First-principles data

Compound	Space group	Case	Method	Remark	Result
Mn₅Fe	P6̄2m	-	MEAM (force field)	-	lowest optical phonon frequency at Γ (imaginary shown as negative) 115.2 cm-1
Mg₂ZrN₂	P3̄m1	[0001] axis strained by -3%, remaining dimensions unchanged	GGA-PBEsol	-	lowest optical phonon frequency at Γ (imaginary shown as negative) 183.5 cm-1
Ag₂MnPbSe₄	I4̄2m	-	GGA-PBEsol	doubtful: it relaxed to a cell whose proportions differ from the given one's by over 8%	lowest optical phonon frequency at Γ (imaginary shown as negative) 27.92 cm-1
GeSi₁₀C	P3m1	-	GFN1-xTB (tight binding)	-	lowest optical phonon frequency at Γ (imaginary shown as negative) 19.13 cm-1
NaLi2Zr3Rh3Sn3	Imm2	at 9 GPa	HSE	-	lowest optical phonon frequency at Γ (imaginary shown as negative) 111.1 cm-1
NaAlSiSe4	I-4	on the lattice of AgAlSiSe4	HSE12	-	lowest optical phonon frequency at Γ (imaginary shown as negative) 59.78 cm-1
ZrGe₂ (zirconium digermanide)	Fddd	-	r²SCAN	-	lowest optical phonon frequency at Γ (imaginary shown as negative) 99.21 cm-1
Cd2Zn4S3Se3	P3m1	-	PET-OMAD-S (machine-learned potential)	-	lowest optical phonon frequency at Γ (imaginary shown as negative) 28.11 cm-1
V2Fe	Cmcm	on the lattice of Ti2Fe	r²SCAN	doubtful	lowest optical phonon frequency at Γ (imaginary shown as negative) 135.2 cm-1
Sr₃BAsO₃	P6₃/mmc	-	GGA-PBEsol	-	lowest optical phonon frequency at Γ (imaginary shown as negative) 60.28 cm-1; one-third of the trace of the high-frequency dielectric tensor 5.082; directionally averaged long-wavelength refractive index 2.254; Δn (ne − no) -0.094
hexagonal gadolinium oxide	P3̄m1	[11̄00]–[0001] shear strain: +2.25%	HSE	-	lowest optical phonon frequency at Γ (imaginary shown as negative) 103.5 cm-1
Zn₅STe₄	R3m	[112̄0]–[0001] shear strain: +1.12%	PET-MAD-S 1.6 (machine-learned potential)	-	lowest optical phonon frequency at Γ (imaginary shown as negative) 32.54 cm-1
Ta4N3	I4/mmm	+2.4% uniaxial strain along [001]	HSE	-	lowest optical phonon frequency at Γ (imaginary shown as negative) 35.87 cm-1
AgAlSiSe₄	I4̄	-1% strain applied along the [001] axis	r²SCAN	-	lowest optical phonon frequency at Γ (imaginary shown as negative) 50.11 cm-1; one-third of the trace of the high-frequency dielectric tensor 6.221; directionally averaged long-wavelength refractive index 2.494; Δn (ne − no) -0.056
TaNbGe	I4mm	-	GGA-PBEsol	-	lowest optical phonon frequency at Γ (imaginary shown as negative) 169.8 cm-1; phonon-limited basal-plane resistivity at 300 K 29.18 uOhm cm; c-axis ρe-ph at 300 K 15.75 uOhm cm; electron-phonon coupling constant λ 0.428; average distance an electron travels between collisions at 300 K 5.669 nm
Ba₃Ti₂S₆	I4/mmm	+0.5% (001) biaxial strain	MACE-MPA-0 (machine-learned potential)	-	lowest optical phonon frequency at Γ (imaginary shown as negative) 42.56 cm-1